{"compound": "orthorhombic VW2Ge2Si4", "space_group": "Fmmm", "method": "PBE", "lowest zone-center optical phonon frequency (negative if imaginary) [cm^-1]": 120.3}